Computed values

## tetragonal MgHg2 [I4/mmm, no. 139], DFT-r2SCAN optimised crystal structure
r2SCAN + spin-orbit coupling results
ρ₀λ product along a (constant mean free path approximation): 12.4 ×10⁻¹⁶ Ω m²
product of bulk resistivity and electron mean free path for current along c, with constant mean free path: 19.9 ×10⁻¹⁶ Ω m²
ρ0λ from the directionally averaged conductivity in the constant-mean-free-path approximation: 14.2 ×10⁻¹⁶ Ω m²

## YRh2Ge2 [I4/mmm], r2SCAN structure
LAK results
ρ₀λ product along a (constant mean free path approximation): 21.3 ×10⁻¹⁶ Ω m²
product of bulk resistivity and electron mean free path for current along c, with constant mean free path: 11.7 ×10⁻¹⁶ Ω m²
ρ0λ from the directionally averaged conductivity in the constant-mean-free-path approximation: 16.7 ×10⁻¹⁶ Ω m²

## rhombohedral Mg2Ni3P [R-3m, no. 166]
DFT-PBEsol results
remark: not checked against measurements
ρ₀λ product along a (constant mean free path approximation): 16.2 ×10⁻¹⁶ Ω m²
product of bulk resistivity and electron mean free path for current along c, with constant mean free path: 5.94 ×10⁻¹⁶ Ω m²
(ρ₀λ)_avg, average over transport directions, constant mean free path: 10.3 ×10⁻¹⁶ Ω m²

## hexagonal PdBi [P63/mmc, no. 194]
TASK results
remark: not checked against measurements
ρ₀λ product along a (constant mean free path approximation): 9.84 ×10⁻¹⁶ Ω m²
product of bulk resistivity and electron mean free path for current along c, with constant mean free path: 12.0 ×10⁻¹⁶ Ω m²
(ρ₀λ)_avg, average over transport directions, constant mean free path: 10.5 ×10⁻¹⁶ Ω m²

## Heusler Pd2HfAl [Fm-3m], r2SCAN structure
DFT-HSE06 results
remark: the lattice has imaginary phonons at 295 K in one or more functionals
ρ₀λ product (constant mean free path approximation): 11.6 ×10⁻¹⁶ Ω m²

## C15 Laves phase BaPt2, DFT-r2SCAN optimised crystal structure
DFT-HSE06 results
ρ₀λ product (constant mean free path approximation): 29.5 ×10⁻¹⁶ Ω m²

## hexagonal Nb3S4 [P63/m, no. 176], DFT-r2SCAN optimised crystal structure
r2SCAN + spin-orbit coupling results
ρ₀λ product along a (constant mean free path approximation): 106 ×10⁻¹⁶ Ω m²
product of bulk resistivity and electron mean free path for current along c, with constant mean free path: 18.5 ×10⁻¹⁶ Ω m²
ρ0λ from the directionally averaged conductivity in the constant-mean-free-path approximation: 41.2 ×10⁻¹⁶ Ω m²

## tetragonal BaPtSi3 [I4mm, no. 107], DFT-r2SCAN optimised crystal structure
r2SCAN + spin-orbit coupling results
ρ₀λ product along a (constant mean free path approximation): 15.7 ×10⁻¹⁶ Ω m²
product of bulk resistivity and electron mean free path for current along c, with constant mean free path: 22.9 ×10⁻¹⁶ Ω m²
ρ0λ from the directionally averaged conductivity in the constant-mean-free-path approximation: 17.6 ×10⁻¹⁶ Ω m²

## cubic Li2CdSn [Fm-3m, no. 225], DFT-r2SCAN optimised crystal structure
DFT-r2SCAN results
remark: the lattice has imaginary phonons at 295 K in one or more functionals
ρ₀λ product (constant mean free path approximation): 12.3 ×10⁻¹⁶ Ω m²

## hexagonal Mg3Ir [P63cm, no. 185], DFT-r2SCAN optimised crystal structure
LAK results
ρ₀λ product along a (constant mean free path approximation): 17.7 ×10⁻¹⁶ Ω m²
product of bulk resistivity and electron mean free path for current along c, with constant mean free path: 16.1 ×10⁻¹⁶ Ω m²
ρ0λ from the directionally averaged conductivity in the constant-mean-free-path approximation: 17.1 ×10⁻¹⁶ Ω m²

## tetragonal LaRhSi3 [I4mm, no. 107], DFT-r2SCAN optimised crystal structure
LAK results
ρ₀λ product along a (constant mean free path approximation): 16.6 ×10⁻¹⁶ Ω m²
product of bulk resistivity and electron mean free path for current along c, with constant mean free path: 18.2 ×10⁻¹⁶ Ω m²
ρ0λ from the directionally averaged conductivity in the constant-mean-free-path approximation: 17.1 ×10⁻¹⁶ Ω m²

## CaRhSn2 [Cmcm], r2SCAN structure, axes a < c < b
DFT-PBEsol results
ρ₀λ product along a (constant mean free path approximation): 14.7 ×10⁻¹⁶ Ω m²
(ρ₀λ)_b, constant mean free path: 23.3 ×10⁻¹⁶ Ω m²
product of bulk resistivity and electron mean free path for current along c, with constant mean free path: 18.8 ×10⁻¹⁶ Ω m²
ρ0λ from the directionally averaged conductivity in the constant-mean-free-path approximation: 18.3 ×10⁻¹⁶ Ω m²